Calculations on Hf2ZrNi4Sb4 (space group I-42m) with HISS (remark: doubtful: the k-points may have missed a band edge, or a crossing of bands) yield a m_e* of 0.89 m0.